Simulation summary

With PBEsol, we obtain for MgCd2Zn3S6 in P3m1 an E_form of -0.84 eV per atom.

With PBEsol+D3, we obtain for Al2 Ge1 in #194 a N(E) within ~0.2 eV of EF of 0.284 states/eV per atom.

With r2SCAN, we obtain for Cu1 Ni4 Rh3 in #123 (same cell size and shape as Rh3CuAl4) (remark: without LO-TO splitting) a highest phonon wavenumber at q = 0 (without LO–TO splitting) of 221 1/cm.

Calculations on L12 TaCo3 in #221 (-0.75% isotropic strain within the (001) plane) with EAM (force field) (remark: without LO-TO splitting) yield a highest phonon wavenumber at q = 0 (without LO–TO splitting) of 290 1/cm.

Calculations on La3Sn in Pm-3m with AM05 (remark: doubtful) yield a mean Fermi velocity ⟨vF⟩ of 3.202 10⁵ m/s.

Calculations on Ir1 Mn1 Mo1 Si1 in #44 with SOGGA yield a cell volume per atom of 13.0 Å³/atom.

Calculations on Hf1 Mo1 Rh1 Zr1 in #99 with r2SCAN yield a computed band gap of 0.00 eV.

Calculations on InBP2 in R3m with HSE12s yield a computed band gap of 0.55 eV.

With HISS, we obtain for CoSb2 in I4/mcm a cell volume per atom of 18.3 Å³/atom.

Calculations on Ni1 O4 Pd2 in #65 with r²SCAN+rVV10 yield an E_form of -0.54 eV per atom.

Calculations on In2 Ni6 Sc3 Zn1 in #71 with r2SCAN (remark: doubtful: the average over energy may be far from the value at the Fermi level itself, and can even change the other way) yield a N(E) within ~0.4 eV of EF of 0.650 states/eV per atom.

With PBEsol, we obtain for As2 B2 Ga1 N1 in #156 a cell volume per atom of 13.1 Å³/atom.

Calculations on V6WSi in Pm-3 with HSE06 yield a Poisson's ratio from the Hill-averaged bulk and shear moduli of 0.325, a vL (polycrystal) of 6.459 km/s, a polycrystalline shear wave velocity of 3.290 km/s and an elastic-constant Debye temperature TD of 463.2 K.

With PET-MAD-S 1.6 (machine-learned potential), we obtain for Al2 Ga1 Lu1 N4 in #25 a cell volume per atom of 12.0 Å³/atom.

Calculations on Ge1 N4 Si1 Zn2 in #82 with GW (G₀W₀@r²SCAN) yield a computed band gap of 4.21 eV.

Calculations on TiVC in I-42d with PBEsol yield a N(E) within ~0.4 eV of EF of 0.555 states/eV per atom.